DFT results

We ran HSE12 on MnCo (Pmma) (under 4 GPa) and found that its computed band gap is 0.0 eV.

When Ba2TlSbO6 (I4/m) (under 8 GPa) is calculated with PBEsol, the computed band gap is 0.9 eV.

We ran HISS+SOC on ordered ZnGeP1.5Sb0.5 (C2) and found that its computed band gap is 1.7 eV.

We ran PBEsol0 on RbNiAsF6 (P3) and found that its computed band gap is 6.1 eV.

We ran HSE12s on FeSi-type rhenium monosilicide and found that its computed band gap is 0.0 eV. In the lab, it shows a band gap of 0 eV (FeSi type, a metal, no gap).

When KClF2 (C2/m) is calculated with HSE06, the computed band gap is 5.3 eV.

When HfSn2Se5Te (Cm) is calculated with r2SCAN+rVV10, the computed band gap is 0.0 eV.

We ran r²SCAN on AuCu3 (I4/mmm) and found that its computed band gap is 0.0 eV. When AuCu3 (Fm-3m) is measured, the band gap is 0 eV (a metal, no gap).

When bismuth tetratitanate (C2/m) (biaxially strained by +1% in the (001) plane) is calculated with LDA+U, the computed band gap is 2.4 eV. In experiments on unstrained Bi2Ti4O11 (monoclinic, C2/c), the optical gap is 3.24 eV (powder, UV-Vis diffuse reflectance).

When Ti2PtNiGe2 (R3m) (uniaxially strained by -2% along [0001]) is calculated with LDA (VWN), the computed band gap is 0.8 eV.

When Rh2CuSi (P4/mmm) is calculated with sX-LDA, the computed band gap is 0.0 eV.

We ran r²SCAN on ordered K0.5Na0.5NbO3 (R3m) and found that its computed band gap is 2.8 eV.

When Ir2CdGa (Cmmm) is calculated with r2SCAN+SOC, the computed band gap is 0.0 eV.

We ran PBEsol on Lu3Sb2S (P-3m1) and found that its computed band gap is 0.0 eV.

When Hf2TiRu3Fe3Ge3 (Imm2) is calculated with B1WC, the computed band gap is 1.1 eV.

We ran HISS+SOC on ZnN6 (C2) and found that its computed band gap is 6.0 eV.